DFT results

| crystal | space group | theory | maximum spin magnetic moment on a single atom [μB] |
|---|---|---|---|
| GdFe4P12 | Im-3 | PBE+U | 6.880 |